GeSi$_{5}$N$_{8}$ (Pm, no. 6), uniaxial ε_[010] = +3%, ε$_{⊥}$ = 0 by GFN1-xTB (tight binding) → strain energy 11.11 meV/atom, axial stress under uniaxial loading (tensile positive) 10.04 GPa
NiCoSi$_{2}$ (P4/mmm, no. 123) by SCAN → N(E) within ~0.2 eV of E$_{F}$ 0.470 states/eV per atom
Ba5As3H (P63/mcm) by DFT (PBEsol) → directional harmonic mean hole mass ⟨1/m$_{h}$*⟩⁻¹ 0.194 mₑ
FeBi$_{2}$ScO$_{6}$ (R3, no. 146), (0001) in-plane biaxial strain of +3% by revPBE → calculated VBM–CBM gap 1.1 eV
PtZrS$_{2}$Te$_{2}$, free-standing 2D crystal by HSE06 hybrid DFT (remark: doubtful: the gap is so narrow that the bands may be crossed or inverted) → calculated VBM–CBM gap 0.1 eV
Ti$_{3}$NbO$_{8}$ (P2/m, no. 10) by DFT (PBEsol) → N(E) within ~0.4 eV of E$_{F}$ 0.337 states/eV per atom
MoWO$_{6}$ (Pmm2, no. 25), uniaxial ε_[100] = +3%, ε$_{⊥}$ = 0 by HSE06@PBE → calculated minimum direct band gap 2.400 eV
Al$_{2}$GaB$_{2}$N$_{5}$ (R3m, no. 160), uniaxial strain ∥ [0001]: -2.4% by DFT (PBE) → mean transverse normal strain 0.450 %
titanium monosilicide (TiSi) (Cmmm, no. 65) by DFT (PBE) → wavenumber of the lowest-lying optical phonon at the Brillouin zone centre (negative if imaginary) 130.1 cm⁻¹
mercury indium selenide (HgIn$_{2}$Se$_{4}$) (I$\bar{4}$, no. 82) by DFT (PBE) → electron effective mass 0.08 mₑ
Sn$_{3}$Si$_{7}$ (I$\bar{4}$m2, no. 119), uniaxial strain ∥ [001]: -1.5% by r2SCAN meta-GGA → mean transverse normal strain 0.442 %
PdCa$_{4}$O$_{6}$ (R$\bar{3}$c, no. 167) by r2SCAN meta-GGA → volume 13 Å³ per atom
SnPbSSe (Amm2, no. 38), uniaxial strain ∥ [100]: -2% by DFT-LDA → directional harmonic mean hole mass ⟨1/m$_{h}$*⟩⁻¹ 0.125 mₑ
Sc$_{2}$PCl$_{2}$Br (P2/m, no. 10) by r2SCAN+rVV10 → calculated VBM–CBM gap 1.7 eV
anatase-type tin dioxide, uniaxial strain ∥ [001]: +1% by PBE0@PBE → calculated VBM–CBM gap 4.2 eV; vs measured: unstrained SnO2 (phase not stated): band gap = 3.6 eV (bulk, approximate)
Zn$_{3}$MgS$_{4}$ (Pm$\bar{3}$m, no. 221) by DFT (PBE) → ΔE$_{f}$ -0.7 eV atom⁻¹
Ir3NiSi8 (Pmmm) by DFT (PBEsol) → ΔE$_{f}$ -0.6 eV atom⁻¹
FeKSe$_{2}$ (C2/c, no. 15), (001) in-plane biaxial strain of +1% by DFT (PBEsol) → volume 26 Å³ per atom
Mo$_{3}$WO$_{12}$, free-standing 2D crystal, ε$_{biax}$ = +1% in plane by DFT (PBE) → electron effective mass 0.75 mₑ
Na2O (Fm-3m), +2.4% biaxial strain in the (110) plane by TASK → calculated minimum direct band gap 4.149 eV
Ir$_{2}$FeMoB$_{2}$ (Pmn2$_{1}$, no. 31), (010) in-plane biaxial strain of -1% by DFT (PBEsol) → net magnetization 0.3 Bohr magnetons per atom
TiWNi4 (C2/m), -1% biaxial strain in the (010) plane by DFT (PBE) → volume 12 Å³ per atom
AlSc$_{2}$N$_{3}$ (C2/m, no. 12) by DFT (PBEsol) (remark: doubtful: the gap is so narrow that the bands may be inverted) → electron effective mass 0.27 mₑ
ZrSnS4, sheet by DFT-LDA → ionization energy 6.6 eV